formula	symmetry	system	method	remark	substitution energy [eV]
Hf3TiBi2P2	P3m1	Ge atom occupying a Bi lattice site (Ge_Bi) (next to 6 Hf), 1 in 8	HSE06	-	-0.12
Ba3ZrRu2O9	P63/mmc	Pb substituting for Ru, 1 in 4	BEEF-vdW	doubtful: it includes the strain energy of another functional's geometry	1.49
TaOCl2Br	C2/m	S atom occupying a Cl lattice site (S_Cl) (2-fold site), 1 in 12	r2SCAN+D3(BJ)	-	2.37
Cd7STe6	R3m	Al substituting for Cd (site 5 of 7), 1 in 21	PBEsol	-	0.29
AgP2BiS6	P-1	As atom occupying a S lattice site (As_S) (site 2 of 6), 1 in 24	HSE06	doubtful: it includes the strain energy of another functional's geometry	1.46
Ti6IrPd	Pm-3	Ag atom occupying an Ir lattice site (Ag_Ir), 1 in 4	HSE06	-	2.25
Ge5Si9C2	Pm	Sn substituting for Si (site 4 of 9), 1 in 18	HSE06	doubtful: it includes the strain energy of another functional's geometry	1.07
B2 PdAl	Pm-3m	Fe atom occupying a Pd lattice site (Fe_Pd), 1 in 16	LDA	doubtful: it includes the strain energy of another functional's geometry	1.12
Sr2Pt3GaSi4	C222	Ge atom occupying a Si lattice site (Ge_Si) (site 1 of 3), 1 in 12	PET-OMAD-S (machine-learned potential)	-	0.38
Hf2PdAg3	P4mm	Au atom occupying a Pd lattice site (Au_Pd), 1 in 4	PET-OMat-S (machine-learned potential)	-	0.47
ScSe	P63/mmc	I substituting for Se (site 1 of 2), 1 in 16	r²SCAN	-	2.85
geikielite (magnesium titanate)	R-3	Pd atom occupying a Ti lattice site (Pd_Ti), 1 in 8	r2SCAN+rVV10	-	9.05